First-principles data

Calculations on the (010) surface plane of Sr2CaAs4 in Fdd2, #43 with DFT-r2SCAN (remark: on (010), N next to Ca and Sr, H to As and Ca) yield a barrier to splitting gaseous NH3 in r2SCAN of 0.13 eV, a barrier to splitting adsorbed NH3 in r2SCAN of 0.96 eV and a transition-state energy for splitting NH3 in r2SCAN of 0.13 eV.

Calculations on the (111) surface of YMgNi4 in F-43m with DFT-r2SCAN (remark: on the second side of (111), with the saddle 0.68 eV below the gas) yield a barrier to splitting gaseous NH3 in r2SCAN of 0.00 eV.

Calculations on the (001) surface plane of Sr4Zn2O in P4/nmm, #129 with DFT-r2SCAN (remark: on the SrO side of (001), with the saddle 0.40 eV below the gas) yield a barrier to splitting gaseous NH3 in r2SCAN of 0.00 eV.

Calculations on the (100) surface of Ca4GeSi in P21/m with DFT-r2SCAN (remark: on (100), with the saddle 0.21 eV below the gas) yield a barrier to splitting gaseous NH3 in r2SCAN of 0.00 eV.